formula & functional & d(W-N) to the leaving ligand in the reactant [Å] & summed Wiberg-Mayer bond order to the departing ligand & compliance-based force constant of the bond that breaks [N/m] & q_Bader(leaving ligand) in the reactant [e] & unrelaxed electronic dissociation energy [kJ/mol] \\
\hline
gas-phase reaction W(NH2)6 → W(NH2)5 + NH2 & PBE0-D3(BJ) & 1.988 & 0.93 & 311 & -0.48 & 393 \\
gas-phase reaction WCl3(NMe2)3 → WCl3(NMe2)2 + NMe2 & PBE0-D3(BJ) & 1.968 & 1.08 & 338 & -0.26 & 279 \\
gas-phase reaction WO(NEt2)4 → WO(NEt2)3 + NEt2 & PBE0-D3(BJ) & 1.997 & 0.88 & 304 & -0.45 & 364 \\
gas-phase reaction W(NEt2)6 → W(NEt2)5 + NEt2 & PBE0-D3(BJ) & 2.047 & 0.85 & 245 & -0.46 & 319 \\
gas-phase reaction WCl(NMe2)5 → WCl(NMe2)4 + NMe2 & PBE0-D3(BJ) & 2.006 & 0.92 & 294 & -0.40 & 311 \\
gas-phase reaction WF6(NHMe2) → WF6 + HNMe2 & PBE0-D3(BJ) & 2.328 & 0.43 & 110 & 0.25 & 183 \\